SrCoNiP₂ in F222 (F222 ordering) was studied in PBEsol, where its average DOS within approximately ±0.4 eV of the Fermi level equals 0.780 states/eV per atom, its spin polarization around the Fermi energy equals -1.61 %, its maximum spin magnetic moment on a single atom equals 0.198 μB and its ΔE relative to the I-4m2 configuration equals -7.299 meV per atom.